First-principles data

We ran DFT (PBEsol) on Ge$_3$Si$_3$N$_8$ (R3, no. 146) and found that its calculated widest gap in the density of states around E$_F$ is 2.938 eV and its calculated HOMO-LUMO energy gap ΔE$_{HL}$ is 2.938 eV.